Computed values

| crystal | symmetry | system | theory | remark | result |
|---|---|---|---|---|---|
| Li₂Ni₂Ga₃ | R3̄m, no. 166 | (0001) face, sites: 1 | RPA, on RPBE's structures | - | H₂O adsorption energy (RPA) -0.47 eV |
| LiMn₁₁Ge₁₁O₃₃(CO₃) | P1, no. 1 | - | HSE06 | the magnetic order is undecided | highest magnetic moment on any atom 4.23 μB; volume magnetization μ_0M 0.07 T; energy of the lowest non-ferromagnetic order relative to the ferromagnetic state -18 meV per magnetic atom |